First-principles data

perovskite-phase BaTiO₃ ((001) film at +3% biaxial strain, space group Amm2) was studied in r²SCAN+rVV10 (remark: not checked against measurements), where its mean bond distance around Ba equals 2.854 angstrom, its shortest Ba–ligand distance equals 2.762 angstrom, its effective CN of Ba atoms equals 11.7, its maximum Ba displacement from the ideal position equals 0.15 angstrom, its mean bond distance around Ti equals 1.917 angstrom and its shortest Ti–ligand distance equals 1.840 angstrom.
the Ni(CO)₃ + CO dissociation channel of the isolated Ni(CO)₄ molecule was studied in ωB97M-V//ωB97X-D3(BJ) (remark: not checked against measurements), where its dissociation energy at 0 K equals 0.97 eV.
the gas-phase reaction In(NEt2)3 + H2S → In(NEt2)2(SH) + HNEt2 was studied in ωB97M-V, where its imaginary frequency of the transition state (absolute value) equals 225 cm-1, its RTS(S-H) for bond breaking equals 1.432 angstrom, its RTS(In-N) for bond breaking equals 2.122 angstrom, its RTS(N-H) for bond formation equals 1.733 angstrom and its RTS(In-S) for bond formation equals 2.864 angstrom.
Within RPBE-D3//r²SCAN+rVV10, SiPh(OMe)3 adsorbed on Si(100)-(2×1), with one H on each dimer atom (coverage 0.42 per nm², intact) (remark: not checked against measurements) is found to have an energy of adsorption, negative when adsorption is favorable of -0.51 eV.
An In atom (bonded to 6 O; 2.86 Å from the defect) at interstitial H (charge -1; as H on metal; nearest metals Ga at 1.7 Å, Ga at 2.2 Å, In at 2.3 Å, In at 2.9 Å and Ga at 3.1 Å) in amorphous In-Ga oxide (In:Ga = 1:1) was studied in LAK on r²SCAN geometries (remark: such values missed their lab check, which had only other elements; a learned potential made the glass; usually not the lowest form at this charge; includes a lasting rearrangement of the glass), where its ¹¹⁵In NQCC (C_Q) equals 257 MHz.
Within HSE06 + Boltzmann transport with a constant mean free path, NaGe6As6 (C2/m) (r2SCAN structure, axes b < c < a) (remark: not checked against measurements) is found to have a transverse orbital magnetoresistance Δρ/ρ at Bλ = 100 T nm (averaged over three axes) of 2.1 %, a transverse orbital magnetoresistance Δρ/ρ at Bλ = 1000 T nm (averaged over three axes) of 60 %, a longitudinal orbital magnetoresistance Δρ/ρ at Bℓ = 100 T nm, averaged over three axes of 1.0 % and a longitudinal orbital magnetoresistance Δρ/ρ at Bℓ = 1000 T nm, averaged over three axes of 22 %.
Within r²SCAN+rVV10, one Pt atom on a free-standing 1H-WSe₂ sheet with a WSe3 vacancy complex cut from the top side, three Se neighbours of the missing W being absent (where it lands from above) (remark: this method missed its lab check) is found to have an out-of-plane position relative to the sheet centre plane of -0.48 angstrom.
Within HSE06 ΔSCF on r²SCAN+rVV10 geometries, a Cl atom (bonded to Hf of the surface; accepting an H bond from O) of reacted SiMe3Cl (split into C3H9Si (on O) and Cl (on Hf)) on hydroxyl-covered monoclinic HfO₂(001) with a bridging OH density of 7.6 × 10¹⁴ cm⁻² (coverage 0.95 per nm²) (remark: not checked against measurements; other products may be lower) is found to have a Cl 2p3/2 core-electron binding energy (CEBE) shift referenced to Cl attached to Si in an isolated Si(CH3)3Cl molecule of -2.49 eV.
An O atom (neighbours Ga at 1.84 Å (which has 3 O), In at 2.17 Å (6 O), Zn at 2.19 Å (5 O), In at 2.34 Å (6 O); 3.02 Å from the defect) at an O vacancy (charge +1; the missing O was bonded to 2 Ga and 1 Zn; nearest metals Ga at 1.7 Å, Zn at 2.0 Å, Ga at 2.3 Å, Zn at 3.0 Å and In at 3.1 Å) in amorphous In-Ga-Zn oxide (In:Ga:Zn = 2:1:2) was studied in HSE06 on r²SCAN geometries (remark: not checked against measurements; a learned potential made the glass; it may ionize in a larger cell; this form is never the stable one in HSE06), where its ¹⁷O isotropic hfcc equals -55.7 MHz, its ¹⁷O HFC tensor principal value of least magnitude equals -44.3 MHz, its intermediate-magnitude principal value of the ¹⁷O hyperfine tensor equals -44.8 MHz and its ¹⁷O hyperfine coupling Azz (largest-magnitude principal value) equals -78.1 MHz.
Iron at the hafnium position (Fe(Hf)) in ordered Hf₀.₅Zr₀.₅O₂ (Pc, monoclinic) (polar orthorhombic phase, Hf and Zr in alternate (001) planes, charge 0, spin 3, about C1 symmetry, nucleus: Fe with 6 O at 2.03 to 2.09 Å, part of the defect and with the most spin) was studied in DD-PBE0 on HSE06 geometries (remark: transition-metal guests' couplings missed their lab check; a lower, rearranged state exists; the orbital term is left out, and may be large), where its isotropic component of the ⁵⁷Fe A tensor equals -17.6 MHz and its iron-57 axial hyperfine constant (A∥ − A_iso)/2 equals 0.07 MHz.
Within GGA-PBEsol, an isolated [100] nanowire with a diameter of 1.01 nm, made of Pt (Fm3̄m, cubic) (21 atoms per repeat) is found to have an average relaxation-induced bond strain with respect to the ideal as-cut geometry of -1.3 % and a maximum transverse internuclear separation d_max in the wire of 8.4 angstrom.
the loss of one O atom from adsorbed O₃ to the Ir(111) surface, leaving O₂* and O*, at an oxygen precoverage of 5.8 atoms per nm² (1.03 nm² cell) was studied in optB88-vdW//rev-vdW-DF2 (remark: not checked against measurements; an adsorbed state may be short-lived; it may split as it lands), where its energy of reaction with all species adsorbed separately equals -1.75 eV.
Within transition-state theory on HSE06-D3(BJ)//r²SCAN+rVV10, the reaction O-H* + Ru(cymene)(chd) → O-Ru(chd)(cymene·H)* (Ru(cymene)(chd) = (1,3-cyclohexadiene)(p-cymene)ruthenium) on amorphous TiO2 with 4.1 OH per nm² (1.46 nm² cell, gas at 10 Pa) (remark: r2SCAN+rVV10 missed its lab check on sticking probabilities; a lower path may exist; one patch of a glass that a learned potential made; with estimated vibrations) is found to have a decadic logarithm of the rate coefficient in s⁻¹ for reaction out of the adsorbed state at 250 °C of -5.0.
Within r²SCAN+rVV10, wurtzite Al0.75Sc0.25N with Hf on 6.25% of the cation sites and compensating vacancies on 2.08% of the cation sites ((0001) film at -2% biaxial strain, one quasi-random Al32Sc12Hf3N48 cell) is found to have an average effective coordination number of N of 3.7 and a mean bond length around N of 1.926 angstrom.
the production of OH⁻ plus Hf(OH)₃ by dissociative attachment of a free electron to vapor-phase Hf(OH)₄ was studied in ωB97M-V//ωB97X-D3(BJ) (remark: not checked against measurements), where its minimum energy thermochemically required for the reaction at 0 K equals 3.96 eV.
Within scalar-relativistic r²SCAN, the chlorine–iron neutral-atom pair in isolation (lowest electronic state found, the interaction energy over the bare nuclei's repulsion) (remark: not checked against measurements) is found to have a φ(r = 0.2 Å) of 0.265, a φ(r = 0.25 Å) of 0.209, a φ(r = 0.3 Å) of 0.164, a φ(r = 0.35 Å) of 0.129, a φ(r = 0.4 Å) of 0.103 and a φ(r = 0.45 Å) of 0.0825.
Within harmonic transition-state theory on optB88-vdW//rev-vdW-DF2, the H-transfer step from adsorbed CNH to the Mo(110) surface, CNH* → CN* + H* (remark: the same calculation in rev-vdW-DF2 missed its lab check on barriers) is found to have a log10 of the forward rate constant in s⁻¹ at 200 °C of 4.5, a log10 of the forward rate constant in s⁻¹ at 300 °C of 6.1, a log10 of the forward rate constant in s⁻¹ at 400 °C of 7.2 and a log10(k_rev/s⁻¹) at 300 °C, per site at unit coverages of -1.4.
Within PW6B95-D3(BJ)//ωB97X-D3(BJ), the reactant complex of the gas-phase abstraction TiCl4 + SiH3 → TiCl3 + SiH3Cl (doublet) (remark: not checked against measurements) is found to have an enthalpy change from the free reactants at 298 K of -6.8 kJ/mol.
Within PBE0-D3(BJ) on r²SCAN+rVV10 geometries, the reaction S-S + HF → S-F + H-S of one molecule with one S-S bond in GeS₂ with an amorphous structure (at one 2.06 Å bond picked for a low transition state, with the attacked S bonded to 2 S, and the leaving S to 1 S and 1 Ge at an angle of 96° to the bond) (remark: barely checked against measurements; a learned potential made the glass; other bonds change too; probably about 0.2 eV too low, to judge by coupled cluster on molecules) is found to have a transition-state energy relative to the gas-phase molecule and pristine glass of 2.15 eV and an E_act with respect to the molecule's most favorable state next to the bond of 2.40 eV.
the reaction Nb(CH3)3Cl2(g) + 7 SiH4(g) → NbSi2(s) + 3 SiH3CH3(g) + 2 SiH3Cl(g) + 13/2 H2(g) was studied in ωB97M-V with measured sublimation enthalpies and rev-vdW-DF2's formation energy of the solid (remark: this method missed its lab check), where its enthalpy of reaction at 298 K equals -4.92 eV.
Within rev-vdW-DF2, the band of the rock of CH3 bonded to C (mixed with the O-C stretch of CH3 bonded to O; C-C stretch of CH2 bonded to C and Si; the higher in wavenumber of 2 such; one mode per cell) at the reacting site after the step O-H* + Si(nPr)(OMe)3 → O-Si(nPr)(OMe)2* + MeOH on amorphous SiO₂ surface carrying 4.1 × 10¹⁴ OH/cm² (1.5 nm² cell) (remark: such values missed their lab check in r2SCAN+rVV10; one small patch, and a learned potential made the glass; the product may have lower forms) is found to have a band position (harmonic approximation) of 1053 cm-1.
the reaction Ru(tmm)(CO)* → Ru(CO)* + tmm* on Ru(0001) (tmm: trimethylenemethane) was studied in rev-vdW-DF2 (remark: close to its periodic image, so may depend on the cell's size), where its r(Ru···C) of the scissile bond in the transition structure equals 3.08 angstrom, its absolute value of the transition-state imaginary frequency, frozen slab equals 68 cm-1, its net Bader charge of the adsorbate at the transition state equals -0.92 e and its ZPE correction to Ea,fwd equals 0.04 eV.
Within harmonic transition-state theory on r²SCAN+rVV10//rev-vdW-DF2, the reaction Ti(Cp)* → Ti* + (Cp)* on Si-terminated C54-TiSi2(111) (remark: the same calculation in rev-vdW-DF2 missed its lab check on barriers) is found to have a log10 of the forward rate constant in s⁻¹ at 200 °C of -11.6, a log10 of the forward rate constant in s⁻¹ at 300 °C of -7.4 and a log10 of the forward rate constant in s⁻¹ at 400 °C of -4.3.
an H at an O vacancy site in amorphous In Ga oxide with In and Ga in the atomic ratio 1:2 was studied in HSE06 (relaxed in HSE06) (remark: a learned potential made the glass; not checked against measurements), where its standard deviation over sites of the reaction energy per H for filling the vacancy from H₂ gas, charge state 0 empty and +1 filled, Fermi level at the CBM equals 0.36 eV and its standard deviation over sites of the reaction energy per H for filling the vacancy from H₂ gas, charge state +2 empty and +1 filled, Fermi level at the CBM equals 0.63 eV.
a 4-atom platinum cluster supported on hydroxylated α-Al₂O₃(0001) bearing 15.3 bridging OH per square nanometre (lowest form found, unreacted with the surface) was studied in rev-vdW-DF2 (remark: the same calculation in r2SCAN+rVV10 missed its lab check; the program warned about an electronic state), where its reaction energy for cluster(N) → cluster(N−1) + isolated adatom, all adsorbed equals 2.06 eV and its binding energy per atom relative to free atoms (positive = bound) equals 3.48 eV.
the reaction AlH2(acac)* → AlH(acac)* + H* on Al/Ni-terminated NiAl(110) (acac: acetylacetonate) was studied in RPBE//rev-vdW-DF2, where its activation energy from the adsorbed reactant equals 0.10 eV and its transition-state energy relative to the gas-phase reactant equals -0.95 eV.
Within HSE06, As on N's site in beta-Si3N4 (P63/m) (on the N site with 3 Si neighbours at a mean 1.74 Å, net spin 1 μB at charge -1 and 0 μB at charge -2, in a metastable form at charge -1) (remark: one charge is never the lowest (negative U)) is found to have a total mass-weighted distortion ΔQ (-1/-2) of 2.11 amu^½ Å and a peak atomic displacement for the -1/-2 charge-state pair of 0.31 angstrom.
Within HSE06, an O vacancy holding one H in amorphous In-Ga-Zn oxide (In:Ga:Zn = 1:1:2) (mean over 4 sites with 2 In + 2 Zn around the site, Fermi level at the conduction band minimum, against ½O2 and ½H2) (remark: a learned potential made the glass; not checked against measurements) is found to have a defect formation energy E^f[X^q] for q = +1 of 3.20 eV.
Within GGA-PBEsol, Al-substituted polar orthorhombic ZrO₂ with Al on 6.25% of cation sites and 1.56% of the O sites vacant to compensate it ((111) film at +1% biaxial strain, one quasi-random Zr30Al2O63 cell) (remark: not checked against measurements) is found to have a lattice parameter a of 5.269 angstrom, a b lattice parameter of 5.045 angstrom and a lattice constant c of 5.062 angstrom.
solid Zr(C4H9Se)2(C5H5)2 (C4H9Se has SMILES CC(C)(C)[Se-]) (molecular crystal, space group P41212, 4 formula units per primitive cell) was studied in r²SCAN+rVV10//rev-vdW-DF2 (remark: the same calculation in rev-vdW-DF2 missed its lab check on differences between like compounds), where its sublimation energy excluding zero-point and thermal contributions equals 143.6 kJ/mol and its enthalpy of sublimation at 298 K equals 138.0 kJ/mol.
Within r²SCAN+rVV10//rev-vdW-DF2, the fragmentation of Ta(CH₃CH(CH₂)CH₃)I4 into TaI₄ and CH₃CH(CH₂)CH₃ (all adsorbed) on the aluminum-terminated (110) facet of Al₃Ta (remark: this method puts whole depositions too far uphill) is found to have an energy of reaction with all species adsorbed separately of -1.09 eV.
Within RPBE-D3//r²SCAN+rVV10, AlMe2(OiPr) adsorbed on Si0.5Ge0.5(100)-(2×1), with one Cl on each dimer atom (coverage 0.82 per nm², reacted: split into AlC4H10OCl (with Cl from the surface, unbound) and CH3 (on Ge), 1 Al-C bond opened) (remark: not checked against measurements; one random arrangement of the alloy; counts from the monomer, though the vapour can be largely dimers; other products may be lower) is found to have a reactive adsorption energy from the gas (negative if exothermic) of -1.41 eV.